DFT results

crystal & case & theory & remark & lg(k_rev/s⁻¹) at 300 °C, site-normalised, unit coverages \\
\hline
the reaction NH* → H* + N* on Rh(211) precovered with 9.4 NH per nm² & 1.07 nm² cell & harmonic transition-state theory on rev-vdW-DF2 & this method missed its lab check on clean surfaces' barriers; the layer rearranges into a higher form than its reference, and a lower one may exist & 8.9 \\
reaction CuI* + H* → Cu* + HI* on Al-terminated θ-CuAl2(001) precovered with 19.2 H per nm² & simulation cell of 1.46 nm² in the surface plane & harmonic transition-state theory on rev-vdW-DF2 & this method missed its lab check on clean surfaces' barriers; the surface itself rearranges; the layer rearranges into a higher form than its reference, and a lower one may exist; the path's real top is probably higher; only an estimate, as no saddle converged & 8.2 \\
reaction IrF* → Ir* + F* on Si-terminated IrSi(011) (axes b < a < c) precovered with 5.1 F per nm² & simulation cell of 1.57 nm² in the surface plane & harmonic transition-state theory on RPBE//rev-vdW-DF2 & the surface itself rearranges; the layer rearranges into a higher form than its reference, and a lower one may exist; an adsorbed state may be short-lived & 9.5 \\
reaction Si2H6* → SiH3SiH2* + H* on Si-terminated CoSi2(111) precovered with 2.7 Me-amd per nm² & 1.49 nm² cell, Me-amd: N,N'-dimethylacetamidinate & harmonic transition-state theory on r2SCAN+rVV10//rev-vdW-DF2 & the same calculation in rev-vdW-DF2 missed its lab check on clean surfaces' barriers; the layer rearranges into a lower form than its reference; the layer rearranges into a higher form than its reference, and a lower one may exist; the layer has a lower arrangement that the search missed & 2.2 \\
elementary step CH₃CH₂OH* → CH₃CH₂O* + H* on the Ru(0001) surface precovered by 1.9 chd nm⁻² & 1.59 nm² cell, chd: 1,3-cyclohexadiene & harmonic transition-state theory on RPBE//rev-vdW-DF2 & - & 2.9 \\
Mo(NH₂)(PF₃)₄* → Mo(NH)(PF₃)₄* + H* on the Mo/N-terminated β-Mo₂N(001) surface & - & harmonic transition-state theory on optB88-vdW//rev-vdW-DF2 & the same calculation in rev-vdW-DF2 missed its lab check on barriers; a bond is so stretched that an adsorbate may be little more than its pieces & 2.4 \\
elementary step SiH₂I₂* → SiH₂I* + I* on the Pt-precovered (17.7 per nm²) Si-terminated PtSi(011) surface, axes b < a < c & simulation cell of 1.58 nm² in the surface plane & harmonic transition-state theory on r2SCAN+rVV10//rev-vdW-DF2 & the same calculation in rev-vdW-DF2 missed its lab check on clean surfaces' barriers; the surface itself rearranges; an adsorbed state may be short-lived; the saddle is mainly another motion than the bond's breaking; further bonds break past the saddle & -1.9 \\
reaction Si3H8* → SiH3SiHSiH3* + H* on Si-terminated tetragonal MoSi2(112) precovered with 3.6 (Cp) per nm² & simulation cell of 1.65 nm² in the surface plane & harmonic transition-state theory on RPBE//rev-vdW-DF2 & the layer rearranges into a higher form than its reference, and a lower one may exist; the barrier may be too high, as the path starts above the reactants' lowest state; the search may have missed a lower arrangement of the layer & 4.0 \\